First-principles data

gaseous (SiMeCl2)2, name: 1,1,2,2-tetrachloro-1,2-dimethyldisilane by binary-encounter-Bethe (BEB) theory on G0W0 levels//ωB97X-D3(BJ) (remark: not checked against measurements) -> total EI cross section (100 eV) 24.5 Å², total EI cross section (200 eV) 18.8 Å², total EI cross section (500 eV) 10.7 Å², total EI cross section (1000 eV) 6.37 Å²
gaseous TaF5(thf), name: pentafluoro(tetrahydrofuran)tantalum by binary-encounter-Bethe (BEB) theory on G0W0 levels//ωB97X-D3(BJ) (remark: not checked against measurements) -> total EI cross section (100 eV) 21.1 Å², total EI cross section (200 eV) 18.4 Å², total EI cross section (500 eV) 11.7 Å², total EI cross section (1000 eV) 7.31 Å²
gaseous IrHF3, name: trifluorohydridoiridium by binary-encounter-Bethe (BEB) theory on G0W0 levels//ωB97X-D3(BJ) (remark: not checked against measurements) -> total EI cross section (100 eV) 9.47 Å², total EI cross section (200 eV) 8.44 Å², total EI cross section (500 eV) 5.47 Å², total EI cross section (1000 eV) 3.45 Å²
gaseous P(CF3), name: (trifluoromethyl)phosphorus by binary-encounter-Bethe (BEB) theory on G0W0 levels//ωB97X-D3(BJ) (remark: not checked against measurements) -> total EI cross section (100 eV) 8.14 Å², total EI cross section (200 eV) 7.07 Å², total EI cross section (500 eV) 4.49 Å², total EI cross section (1000 eV) 2.82 Å²
gaseous HfCl4(PH3), name: tetrachloro(phosphine)hafnium by binary-encounter-Bethe (BEB) theory on G0W0 levels//ωB97X-D3(BJ) (remark: not checked against measurements) -> total EI cross section (100 eV) 21.5 Å², total EI cross section (200 eV) 16.4 Å², total EI cross section (500 eV) 9.33 Å², total EI cross section (1000 eV) 5.58 Å²
gaseous MnCl2, name: manganese dichloride by binary-encounter-Bethe (BEB) theory on G0W0 levels//ωB97X-D3(BJ) (remark: not checked against measurements) -> total EI cross section (100 eV) 9.94 Å², total EI cross section (200 eV) 8.01 Å², total EI cross section (500 eV) 4.83 Å², total EI cross section (1000 eV) 2.97 Å²
gaseous NbF4(NEtMe), name: (ethylmethylamido)tetrafluoroniobium by binary-encounter-Bethe (BEB) theory on G0W0 levels//ωB97X-D3(BJ) (remark: not checked against measurements) -> total EI cross section (100 eV) 18.9 Å², total EI cross section (200 eV) 16.3 Å², total EI cross section (500 eV) 10.2 Å², total EI cross section (1000 eV) 6.38 Å²
gaseous W(vinyl)Cl5, name: pentachloro(vinyl)tungsten by binary-encounter-Bethe (BEB) theory on G0W0 levels//ωB97X-D3(BJ) (remark: not checked against measurements) -> total EI cross section (100 eV) 26.5 Å², total EI cross section (200 eV) 20.4 Å², total EI cross section (500 eV) 11.7 Å², total EI cross section (1000 eV) 7.04 Å²
gaseous PH2F, name: fluorophosphine by binary-encounter-Bethe (BEB) theory on G0W0 levels//ωB97X-D3(BJ) (remark: not checked against measurements) -> total EI cross section (100 eV) 5.06 Å², total EI cross section (200 eV) 4.15 Å², total EI cross section (500 eV) 2.51 Å², total EI cross section (1000 eV) 1.54 Å²
gaseous InFI2, name: fluorodiiodoindium by binary-encounter-Bethe (BEB) theory on G0W0 levels//ωB97X-D3(BJ) (remark: not checked against measurements) -> total EI cross section (100 eV) 14.3 Å², total EI cross section (200 eV) 11.2 Å², total EI cross section (500 eV) 6.66 Å², total EI cross section (1000 eV) 4.07 Å²
gaseous NCl3, name: nitrogen trichloride by binary-encounter-Bethe (BEB) theory on G0W0 levels//ωB97X-D3(BJ) (remark: not checked against measurements) -> total EI cross section (100 eV) 11.4 Å², total EI cross section (200 eV) 8.94 Å², total EI cross section (500 eV) 5.17 Å², total EI cross section (1000 eV) 3.11 Å²
gaseous BeO, name: beryllium monoxide by binary-encounter-Bethe (BEB) theory on G0W0 levels//ωB97X-D3(BJ) (remark: not checked against measurements) -> total EI cross section (100 eV) 4.39 Å², total EI cross section (200 eV) 3.51 Å², total EI cross section (500 eV) 2.09 Å², total EI cross section (1000 eV) 1.27 Å²
gaseous AlH3(OH2), name: aquatrihydridoaluminium by binary-encounter-Bethe (BEB) theory on G0W0 levels//ωB97X-D3(BJ) (remark: not checked against measurements) -> total EI cross section (100 eV) 6.64 Å², total EI cross section (200 eV) 5.06 Å², total EI cross section (500 eV) 2.90 Å², total EI cross section (1000 eV) 1.74 Å²
gaseous TeF3, name: tellurium trifluoride by binary-encounter-Bethe (BEB) theory on G0W0 levels//ωB97X-D3(BJ) (remark: not checked against measurements) -> total EI cross section (100 eV) 7.61 Å², total EI cross section (200 eV) 6.70 Å², total EI cross section (500 eV) 4.30 Å², total EI cross section (1000 eV) 2.70 Å²
gaseous MoO2(OH)2, name: dihydroxodioxomolybdenum by binary-encounter-Bethe (BEB) theory on G0W0 levels//ωB97X-D3(BJ) (remark: not checked against measurements) -> total EI cross section (100 eV) 11.3 Å², total EI cross section (200 eV) 9.77 Å², total EI cross section (500 eV) 6.14 Å², total EI cross section (1000 eV) 3.83 Å²
gaseous GaOI, name: iodooxogallium by binary-encounter-Bethe (BEB) theory on G0W0 levels//ωB97X-D3(BJ) (remark: not checked against measurements) -> total EI cross section (100 eV) 9.25 Å², total EI cross section (200 eV) 7.45 Å², total EI cross section (500 eV) 4.58 Å², total EI cross section (1000 eV) 2.87 Å²
gaseous TaCl4(OMe), name: tetrachloro(methoxo)tantalum by binary-encounter-Bethe (BEB) theory on G0W0 levels//ωB97X-D3(BJ) (remark: not checked against measurements) -> total EI cross section (100 eV) 21.8 Å², total EI cross section (200 eV) 17.1 Å², total EI cross section (500 eV) 9.96 Å², total EI cross section (1000 eV) 6.01 Å²
gaseous CoClBr2, name: dibromochlorocobalt by binary-encounter-Bethe (BEB) theory on G0W0 levels//ωB97X-D3(BJ) (remark: not checked against measurements) -> total EI cross section (100 eV) 13.9 Å², total EI cross section (200 eV) 11.1 Å², total EI cross section (500 eV) 6.68 Å², total EI cross section (1000 eV) 4.10 Å²